Simulation summary

- SiHMe3 adsorbed on aminated monoclinic HfO2(001), with 3.8 bridging NH2 and 3.8 bridging OH per nm², not dissociated, surface concentration 0.95E14 cm-2: r²SCAN+rVV10 (remark: the surface is metastable, as it has a lower form) shortest bond from adsorbate H to surface Hf 2.33 Å